First-principles data

Pb substituting for Al (site 2 of 2) in InGa3Al2N6 (space group Pm) (1 in 4) was studied in GGA-PBEsol, where its substitution energy equals 5.71 eV. Within PW91, Sr(110) surface (space group Im-3m, No. 229) (13.2 Å film) (remark: doubtful) is found to have a density of states within about 0.2 eV of the Fermi level of 1.143 states/eV per atom. The neutral In vacancy (next to 2 P and 2 Sb) in In4P2AsSb (space group P-4m2, No. 115) (under -0.75% of biaxial strain in the (001) plane, 32-atom cell) was studied in GGA-PBEsol, where its mean outward shift of the defect site's first shell of neighbours equals -0.460 Å and its largest shift of a host atom equals 0.630 Å. The (100) surface plane of molybdenum cobalt silicide MoCoSi (space group Pnma, No. 62) (12.1 Å film) was studied in GGA-PBEsol, where its work function equals 4.88 eV. Within GGA-PBE, the hafnium tin oxide HfSnO4 (space group P2_1/c, No. 14) (remark: doubtful: it includes the strain energy of another functional's geometry) is found to have a formation energy of -2.51 eV per atom. the Mo-W-Al compound MoW2Al (space group Imm2, No. 44) was studied in r2SCAN+rVV10, where its density of states within about 0.4 eV of the Fermi level equals 0.593 states/eV per atom. Within GGA-PBEsol, the (110) surface plane of chromium silicide Cr3Si (space group Fm-3m, No. 225) (8.0 Å film) (remark: doubtful) is found to have a mean distance to the nearest neighbour of 2.386 Å, a distance between the film's outermost nuclei of 6.218 Å and a shortest distance between two atoms of 2.296 Å. Within PBE+D3(BJ), a 2D form of SnGeBi4Te8 (space group Cm, No. 8) (1 layer) (remark: doubtful) is found to have an ionization energy of 5.07 eV.